Simulation summary

* CoNiZn2 in P4/mmm: DFT-PBEsol magnetic moment per atom 0.2 μB per atom
* Zn5Be2S4Se3 in R3m: DFT-PBEsol computed E_gap 1.7 eV
* LiHgCl3 in C2/m: r2SCAN+D3(BJ) average electron effective mass 0.53 m₀
* Ba2ScO3F in P4/nmm: HSEsol computed E_gap 5.0 eV
* CdCa4SrSe6 in C2/m, -3.6% biaxial strain in the (010) plane: r2SCAN+SOC strain energy 23.74 meV per atom, avg. in-plane stress (+ = tension) -4.188 GPa
* PdRh2Si2 in P4/mbm: SevenNet-0 (machine-learned potential) lowest q = 0 optical phonon frequency ν_opt (minus sign if imaginary) 44.66 1/cm
* Li2GaBS4 in I-4: DFT-PBEsol reciprocal of the direction-averaged inverse hole effective mass 0.556 m₀, G_Hill 27.36 GPa, isotropic Young's modulus in the Voigt–Reuss–Hill (VRH) scheme 70.78 GPa, stiffness matrix element C11 91.64 GPa, stiffness matrix element C12 29.87 GPa
* ordered MgS0.2Se0.8 in I4/mmm, -0.75% biaxial strain in the (001) plane: BLYP computed min. direct gap 2.183 eV
* In3BP3As in R3m: hybrid DFT (HSE06) enthalpy of formation 0.0 eV/atom
* strontium selenogallate in I422: DFT-PBEsol reciprocal of the direction-averaged inverse hole effective mass 0.668 m₀, G_Hill 20.89 GPa, isotropic Young's modulus in the Voigt–Reuss–Hill (VRH) scheme 51.99 GPa, stiffness matrix element C11 51.04 GPa, stiffness matrix element C12 22.34 GPa, stiffness matrix element C13 18.11 GPa
* Ta3MoSiP3 in Amm2: DFT (r2SCAN) mean atomic volume 16 Å³/atom
* NiHf4Si in I422: DFT-PBEsol mean atomic volume 18 Å³/atom
* potassium auride oxide in Pm-3m: DFT (LDA) enthalpy of formation -0.8 eV/atom
* V3S5Se in P3m1: r2SCAN+rVV10 (remark: doubtful: it includes the strain energy of another functional's geometry) enthalpy of formation -1.1 eV/atom
* Ga2InSc3N6 in Pmmm: hybrid DFT (HSE06) enthalpy of formation -1.0 eV/atom
* SnAlZr4 in I422: DFT (r2SCAN) mean atomic volume 22 Å³/atom
* MgPb2SSe2 in Imm2: DFT-PBEsol (remark: doubtful) average high-frequency dielectric constant 13.70, isotropically averaged refractive index n(λ → ∞) 3.701
* TaNb2Mo5 in I4/mmm, -1.5% biaxial strain in the (001) plane, other dimensions held: DFT-PBEsol lowest q = 0 optical phonon frequency ν_opt (minus sign if imaginary) 139.0 1/cm
* LiBSe2 in I-42d: r2SCAN+D3(BJ) (remark: without LO-TO splitting) highest phonon wavenumber at q = 0 (without LO–TO splitting) 615 1/cm
* CdKRbO2 in I4mm: revTPSS (remark: doubtful: it includes the strain energy of another functional's geometry) enthalpy of formation -1.0 eV/atom
* ZnCd2HgTe4 in I-4: DFT-PBEsol bulk modulus B 44 GPa
* InAlBAs3 in Cm: DFT (r2SCAN) (remark: doubtful) average electron effective mass 0.28 m₀
* CuAgZr in I4mm: BEEF-vdW lowest q = 0 optical phonon frequency ν_opt (minus sign if imaginary) 139.4 1/cm
* Sc2MgO in R3m: DFT-PBEsol bulk modulus B 81 GPa
* Ga2InBP4 in R3m: hybrid DFT (HSE06) mean atomic volume 19 Å³/atom
* Al2ZnAgLa in I-4m2: SOGGA computed E_gap 0.0 eV
* AgLu2Mg in Fm-3m: DFT-PBEsol (remark: doubtful: two programs disagree under PBEsol) λ 0.514
* CoNaF6 in R-3: DFT (r2SCAN) (remark: doubtful: two programs disagree under PBEsol) maximum local spin moment 1.402 Bohr magnetons
* AlLa3O in Pm-3m, +2.25% shear strain between [110] and [001]: PBEsol+D3(BJ) DOS within ~0.2 eV of EF 0.566 states/eV per atom, strain energy 1.471 meV per atom, shear component of the stress tensor 0.851 GPa
* CuZnP2O7 in P1: DFT (r2SCAN) (remark: without LO-TO splitting) highest phonon wavenumber at q = 0 (without LO–TO splitting) 1147 1/cm
* YBaTe2 in P4/mmm: MACE-MPA-0 (machine-learned potential) enthalpy of formation -1.4 eV/atom
* AlWMo in I4mm: RPA@r2SCAN enthalpy of formation 0.0 eV/atom